Simulation summary

With DFT (r2SCAN), we obtain for an oxygen vacancy defect neighboring oxygen-site nitrogen in wurtzite ZnO (charge +1, atom: Zn with 1 N at 1.86 Å and 2 O at 1.93 Å, 1.9 Å from the defect) a net Bader charge on Zn in the ground state of 1.08 e and a change in Zn Bader charge relative to the perfect crystal of -0.19 e.

Calculations on a zinc-on-gallium antisite defect in ZnGaInO4 (P2/m, #10) (Ga and Zn ordered in rows, charge -1, atom: Zn with 5 O at 1.98 to 2.33 Å, part of the defect) with DFT (r2SCAN) yield a net Bader charge on Zn in the ground state of 1.33 e and a change in Zn Bader charge relative to the perfect crystal of 0.00 e.